{"formula": "BaGaIO6", "sg": "P312", "xc": "DFT-r2SCAN", "K0 [GPa]": 98}
{"formula": "Y3TlNa4O8", "sg": "R-3m", "xc": "r2SCAN+SOC", "spin splitting ΔEVB [meV]": 0.00, "linear-in-k valence-band spin-splitting parameter [eV Å]": 0.00, "spin-orbit-induced spin splitting in the conduction band [meV]": 0.00, "SOC-induced spin-splitting parameter α (conduction band) [eV Å]": 0.00}
{"formula": "inverse spinel nickel indium sulfide", "sg": "Imma", "xc": "DFT-r2SCAN", "me*[100] [m₀]": 0.31, "electron effective mass along the c axis [m₀]": 0.37, "effective electron mass in the b direction [m₀]": 0.38}
{"formula": "AlCoU", "sg": "P-62m", "xc": "DFT-r2SCAN", "Vzz(Al) [×10²¹ V/m²]": -0.83, "ηQ(Al)": 0.52, "absolute value of the nuclear quadrupole coupling constant of aluminum [MHz]": 2.93, "highest zero-field quadrupole resonance frequency of the Al nuclei [MHz]": 0.840}
{"formula": "RuFeV2Sb2", "sg": "Pm", "xc": "DFT-r2SCAN", "46 component of the elastic stiffness tensor in Voigt notation [GPa]": -13.1}
{"formula": "Mg17YBa", "sg": "R3m", "xc": "DFT-r2SCAN", "product of resistivity and electron mean free path along the least favourable axis [×10⁻¹⁶ Ω m²]": 25.4}
{"formula": "Zn5Rh6As", "sg": "Immm", "xc": "DFT-r2SCAN", "bare Drude plasma energy [eV]": 5.20, "smallest eigenvalue of the unscreened plasma frequency tensor [eV]": 4.97, "ħω of the lowest plasmon [eV]": 19.09, "solar absorptance of an opaque sample [%]": 43, "daylight transmission at 10 nm thickness [%]": 23, "spectral extent of optical hyperbolicity [eV]": 0.00}
{"formula": "CeCa2NaO4", "sg": "I4/mmm", "xc": "r2SCAN+U", "mean atomic volume [A^3/atom]": 14.4}
{"formula": "Ta3In2S6", "sg": "R32", "xc": "DFT-r2SCAN", "interband imaginary permittivity ε″ at 3 eV": 9.6, "interband imaginary permittivity ε″ at 5 eV": 10}
{"formula": "Pd4AlSi", "sg": "Pnma", "xc": "DFT-r2SCAN", "volume-normalised absorption cross-section of a small spherical particle in water over 400–700 nm [μm²/μm³]": 19, "volume-normalised absorption cross-section of a small spherical particle in water over 700–1350 nm [μm²/μm³]": 7.1}
{"formula": "fcc scandium", "xc": "DFT-r2SCAN", "m(Sc) [Bohr magnetons]": 0.64}
{"formula": "Sn4Te3Se", "sg": "Cmmm", "xc": "r2SCAN+rVV10", "mean net atomic charge of Sn from Bader analysis [e]": 0.74, "mean net atomic charge of Te from Bader analysis [e]": -0.69, "mean net atomic charge of Se from Bader analysis [e]": -0.90}
{"formula": "Zn3PtMg4", "sg": "P4/mmm", "xc": "DFT-r2SCAN", "bare Drude plasma energy [eV]": 7.37, "smallest eigenvalue of the unscreened plasma frequency tensor [eV]": 6.82, "ħω of the lowest plasmon [eV]": 12.56, "plasmonic FOM (−Re ε/Im ε) at 633 nm": 1.8, "solar absorptance of an opaque sample [%]": 15, "daylight transmission at 10 nm thickness [%]": 22}
{"formula": "perovskite RhCaO3", "xc": "DFT-r2SCAN", "Rh 4d PDOS per atom integrated over occupied states": 7.0, "band center ε_4d − EF of occupied Rh states [eV]": -3.46, "O 2p PDOS per atom integrated over occupied states": 5.0, "band center ε_2p − EF of occupied O states [eV]": -3.50}
{"formula": "SnF2", "sg": "P42/mnm", "xc": "r2SCAN shifted to the HSE06 gap", "ordinary refractive index at 589 nm": 1.97, "index of refraction along c at a wavelength of 589 nm": 1.94}
{"formula": "Y2LiRbO4", "sg": "Cmcm", "xc": "DFT-HSE06", "calculated VBM–CBM gap [eV]": 5.15}
{"formula": "Tl6UO12", "sg": "R-3", "xc": "r2SCAN shifted to the HSE06 gap", "calculated onset energy in excess of the band gap Eg [eV]": 0.21, "photon energy at which the direct absorption coefficient reaches 10 μm⁻¹ [eV]": 2.92, "linear absorption coefficient (direct transitions, 589 nm) [per μm]": 2.0, "theoretical maximum power conversion efficiency of a 0.5 μm thick solar cell from direct absorption [%]": 22.5}
{"formula": "CoZrSi3", "sg": "Cmmm", "xc": "DFT-r2SCAN", "PDOS(EF) of zirconium 4d orbitals per eV per atom of Zr": 0.49, "PDOS(EF) of cobalt 3d orbitals per eV per atom of Co": 0.50, "PDOS(EF) of silicon 3p orbitals per eV per atom of Si": 0.12}
{"formula": "Rh2Sr2GeSi", "sg": "P4mm", "xc": "r2SCAN+rVV10", "remark": "metallic, and in good metals electrons carry most of the heat", "r²SCAN Wiedemann-Franz electronic thermal conductivity κel at 300 K [W m-1 K-1]": 31, "B/G ratio": 1.26, "longitudinal elastic wave velocity (vl) [km/s]": 3.87, "transverse elastic wave velocity vt [km/s]": 2.40, "mean sound speed [km/s]": 2.65, "Debye temperature (ΘD) [K]": 271, "glass limit of κ_lat [W m-1 K-1]": 0.57}
{"formula": "InFeLa", "sg": "C2/m", "xc": "DFT-r2SCAN", "shortest Fe–Fe distance [Å]": 2.50, "distance between the nearest iron and indium atoms [Å]": 2.70, "distance between the nearest lanthanum and iron atoms [Å]": 2.80}
{"formula": "Y3ScAs4", "sg": "Cmmm", "xc": "DFT-r2SCAN", "bare Drude plasma energy [eV]": 1.91, "ħω of the lowest plasmon [eV]": 16.38, "solar absorptance of an opaque sample [%]": 61, "daylight transmission at 10 nm thickness [%]": 37, "spectral extent of optical hyperbolicity [eV]": 0.00, "mean imaginary dielectric constant ε₂ due to interband transitions at wavelengths of 800 to 2500 nm": 6.4}
{"formula": "In6SnBi2", "sg": "C2/m", "xc": "r2SCAN+rVV10", "product of resistivity and electron mean free path along the least favourable axis [×10⁻¹⁶ Ω m²]": 17.0}
{"formula": "Sc5Ge4", "sg": "Pnma", "xc": "DFT-r2SCAN", "g(EF) [per eV per atom]": 0.45}
{"formula": "CoTi5", "sg": "Cmcm", "xc": "DFT-r2SCAN", "interband imaginary permittivity ε″ at 3 eV": 20, "interband imaginary permittivity ε″ at 5 eV": 7.3}